First-principles data

| compound | space group | case | method | remark | result |
|---|---|---|---|---|---|
| rhombohedral In₂YKCl₆ | R3 | substitutional zirconium impurity at the yttrium site, 1 out of 4 | GGA-PBEsol | - | a 7.619 Å; c lattice constant 18.93 Å; avg. dopant–NN distance (6 neighbors) 2.532 Å; relative change in volume per atom -1.081 % |
| Ni3Fe | P4/nmm | Pd substituting for Ni (site 1 of 3), 8.33% Pd | r²SCAN | - | a 2.490 Å; c lattice constant 14.41 Å; avg. dopant–NN distance (12 neighbors) 2.536 Å; relative change in volume per atom 3.017 % |
| Ti2MoCo3Si3 | Amm2 | - | r²SCAN | - | a 3.626 Å; b-axis lattice constant 10.24 Å; c lattice constant 6.115 Å; density ρ 6.620 g/cm3; average nearest-neighbour interatomic distance 2.380 Å; avg. distance from Co to its 12 NNs 2.603 Å |
| monoclinic Cu₂Ag | Cm | - | r²SCAN | doubtful: a label or description may not fit the structure that was computed | a 3.929 Å; b-axis lattice constant 3.925 Å; c lattice constant 15.79 Å |
| trigonal Cu₅Co₅Ru₂ | P3m1 | substitutional nickel impurity at the copper site (site 3 of 5), 20% Ni-doped | GGA-PBEsol | - | a 2.536 Å; c lattice constant 24.39 Å; avg. dopant–NN distance (12 neighbors) 2.512 Å; relative change in volume per atom -0.690 % |
| FeRh2Se4 | P-1 | Al substituting for Fe, 1 in 4 | r²SCAN | - | a 3.729 Å; b-axis lattice constant 6.504 Å; c lattice constant 6.626 Å; avg. dopant–NN distance (8 neighbors) 2.628 Å; relative change in volume per atom -0.231 % |
| Ba2ZnGa3Al4 | C222 | - | r²SCAN | - | a 6.375 Å; b-axis lattice constant 6.386 Å; c lattice constant 11.06 Å |
| monoclinic In₃Se₄ | C2/m | - | r²SCAN | - | a 14.61 Å; b-axis lattice constant 3.994 Å; c lattice constant 6.878 Å; density ρ 5.942 g/cm3; average nearest-neighbour interatomic distance 2.737 Å; lattice angle β of the conventional cell 113.1 deg |